TiNbRu6 (P4/mmm), neutral Ru vacancy (next to 4 Nb and 8 Ru), 32-atom cell
functional: r2SCAN
mean radial displacement of the defect's first coordination shell (positive outward): -0.016 Å
max. displacement of host atoms: 0.042 Å

ordered Mg0.4Cd0.6Se0.4Te0.6 (Cm, #8), neutral magnesium vacancy (next to 3 Se and 1 Te), calculated in a cell of 30 atoms
functional: r2SCAN
mean radial displacement of the defect's first coordination shell (positive outward): -0.069 Å
max. displacement of host atoms: 0.242 Å

PbPoMnO6 (P312, #149), neutral oxygen vacancy, calculated in a cell of 27 atoms
functional: r2SCAN
mean radial displacement of the defect's first coordination shell (positive outward): 0.092 Å
max. displacement of host atoms: 0.439 Å

ordered NbAs0.375P0.625 (Cmm2, #35), neutral phosphorus on the arsenic site (site 1 of 2), calculated in a cell of 32 atoms
functional: r2SCAN
mean radial displacement of the defect's first coordination shell (positive outward): -0.044 Å
max. displacement of host atoms: 0.047 Å

ordered Ga0.375Al0.625P0.125As0.875 (Pm, #6), neutral aluminum vacancy (site 3 of 5), calculated in a cell of 32 atoms
functional: PBEsol
mean radial displacement of the defect's first coordination shell (positive outward): -0.203 Å
max. displacement of host atoms: 0.317 Å

ordered MoS0.5Se0.75Te0.75 (P1, #1), neutral tellurium on the sulfur site (site 2 of 2), calculated in a cell of 24 atoms
functional: r²SCAN+rVV10
mean radial displacement of the defect's first coordination shell (positive outward): 0.079 Å
max. displacement of host atoms: 0.121 Å

ordered K0.5Na0.5PbBr3 (R3, #146), neutral bromine on the lead site (site 2 of 2), calculated in a cell of 30 atoms
functional: r2SCAN
mean radial displacement of the defect's first coordination shell (positive outward): 0.154 Å
max. displacement of host atoms: 1.077 Å

YCu4Ga8 (C2/m, #12), neutral gallium on the copper site, calculated in a cell of 26 atoms
functional: r2SCAN
mean radial displacement of the defect's first coordination shell (positive outward): 0.066 Å
max. displacement of host atoms: 0.116 Å

Ti2Rh6B (Fm-3m, #225), neutral boron on the rhodium site, calculated in a cell of 36 atoms
functional: r2SCAN
mean radial displacement of the defect's first coordination shell (positive outward): -1.007 Å
max. displacement of host atoms: 1.007 Å

AuCu3Zn4 (P4/mmm), neutral Au vacancy, 32-atom cell
functional: r2SCAN
mean radial displacement of the defect's first coordination shell (positive outward): -0.068 Å
max. displacement of host atoms: 0.102 Å

ordered AlAs0.25Sb0.75 (P3m1, #156), neutral arsenic vacancy, calculated in a cell of 72 atoms
functional: r2SCAN
mean radial displacement of the defect's first coordination shell (positive outward): -0.186 Å
max. displacement of host atoms: 0.834 Å

ordered In0.25Ga0.75P0.5Sb0.5 (P-4m2, #115), neutral phosphorus on the antimony site, calculated in a cell of 32 atoms
functional: r2SCAN
mean radial displacement of the defect's first coordination shell (positive outward): -0.190 Å
max. displacement of host atoms: 0.211 Å

Sc4BiTe2Se (P2/m), neutral Bi-on-Sc antisite (next to 2 Bi, 1 Se and 3 Te), 32-atom cell
functional: r2SCAN
mean radial displacement of the defect's first coordination shell (positive outward): 0.194 Å
max. displacement of host atoms: 0.901 Å

La2AlSi (Pmc21, #26), neutral lanthanum vacancy (15-fold site), calculated in a cell of 32 atoms
functional: r2SCAN
mean radial displacement of the defect's first coordination shell (positive outward): -0.011 Å
max. displacement of host atoms: 0.139 Å

In3Sn5 (Pmmm), neutral Sn-on-In antisite (next to 2 In and 10 Sn), 32-atom cell
functional: PBEsol
mean radial displacement of the defect's first coordination shell (positive outward): 0.005 Å
max. displacement of host atoms: 0.021 Å

WTiMo2Se8 (Pmm2, #25), neutral selenium vacancy (next to 2 Mo and 1 Ti), calculated in a cell of 24 atoms
functional: r²SCAN+rVV10
mean radial displacement of the defect's first coordination shell (positive outward): 0.189 Å
max. displacement of host atoms: 0.476 Å

MoNi2Si2 (P4/mbm, #127), neutral nickel on the molybdenum site, calculated in a cell of 30 atoms
functional: r2SCAN
mean radial displacement of the defect's first coordination shell (positive outward): 0.002 Å
max. displacement of host atoms: 0.138 Å

NpAl2 (Fd-3m, #227), neutral neptunium vacancy, calculated in a cell of 24 atoms
functional: PBEsol
mean radial displacement of the defect's first coordination shell (positive outward): 0.008 Å
max. displacement of host atoms: 0.015 Å

Mg2FeH6 (Fm-3m, #225), neutral magnesium vacancy, calculated in a cell of 36 atoms
functional: r2SCAN
mean radial displacement of the defect's first coordination shell (positive outward): 0.073 Å
max. displacement of host atoms: 0.080 Å

Si6CGe5 (C222), neutral Ge vacancy (site 2 of 3), 24-atom cell
functional: PBEsol
mean radial displacement of the defect's first coordination shell (positive outward): -0.312 Å
max. displacement of host atoms: 0.504 Å

ordered In0.375Ga0.625P0.875As0.125 (Pmm2, #25), neutral indium vacancy (site 1 of 3), calculated in a cell of 32 atoms
functional: r2SCAN
mean radial displacement of the defect's first coordination shell (positive outward): -0.167 Å
max. displacement of host atoms: 0.180 Å

ScNi4Ga (F-43m, #216), neutral nickel vacancy, calculated in a cell of 24 atoms
functional: r2SCAN
mean radial displacement of the defect's first coordination shell (positive outward): -0.058 Å
max. displacement of host atoms: 0.110 Å

ZrTiMoCu (F-43m), neutral Cu-on-Zr antisite, 32-atom cell
functional: r2SCAN
mean radial displacement of the defect's first coordination shell (positive outward): -0.089 Å
max. displacement of host atoms: 0.103 Å

Zn4S3Te (Amm2), neutral Te-on-S antisite (site 2 of 2), 32-atom cell
functional: HSE06
mean radial displacement of the defect's first coordination shell (positive outward): 0.206 Å
max. displacement of host atoms: 0.213 Å

CaCuAs (I41md, #109), neutral arsenic on the copper site, calculated in a cell of 30 atoms
functional: r2SCAN
mean radial displacement of the defect's first coordination shell (positive outward): 0.230 Å
max. displacement of host atoms: 0.275 Å

NiZn2O4 (Imma, #74), neutral zinc vacancy (6-fold site), calculated in a cell of 28 atoms
functional: r2SCAN
mean radial displacement of the defect's first coordination shell (positive outward): 0.045 Å
max. displacement of host atoms: 0.089 Å

Si2GeSn (Imm2), neutral Ge vacancy, 32-atom cell
functional: PBEsol
mean radial displacement of the defect's first coordination shell (positive outward): -0.144 Å
max. displacement of host atoms: 0.317 Å

ZrCo3Si2 (C2/m), neutral Zr-on-Co antisite (site 1 of 5), 36-atom cell
functional: r2SCAN
mean radial displacement of the defect's first coordination shell (positive outward): 0.114 Å
max. displacement of host atoms: 0.278 Å

V2O5 (Fdd2), neutral O vacancy (site 3 of 3), 28-atom cell
functional: r2SCAN
mean radial displacement of the defect's first coordination shell (positive outward): 1.522 Å
max. displacement of host atoms: 1.531 Å

Ba3CaFe2O9 (P-3m1, #164), neutral calcium on the iron site, calculated in a cell of 30 atoms
functional: r2SCAN
mean radial displacement of the defect's first coordination shell (positive outward): 0.279 Å
max. displacement of host atoms: 0.311 Å

Co3Sn4 (R-3m, #166), neutral cobalt vacancy (next to 1 Co and 7 Sn), calculated in a cell of 28 atoms
functional: r2SCAN
mean radial displacement of the defect's first coordination shell (positive outward): -0.024 Å
max. displacement of host atoms: 0.114 Å

CdAl2Te4 (P-42m, #111), neutral aluminum on the cadmium site, calculated in a cell of 28 atoms
functional: r2SCAN
mean radial displacement of the defect's first coordination shell (positive outward): -0.148 Å
max. displacement of host atoms: 0.150 Å